First-principles data

[HSE06] CaPdO3 (Cmcm), neutral Pd-on-Ca antisite, 30-atom cell: calculated widest gap near the Fermi level = 1.732 eV, calculated gap between filled and empty levels = 1.732 eV, net spin moment of the cell = 2 μB, largest spin moment on one atom = 1.290 μB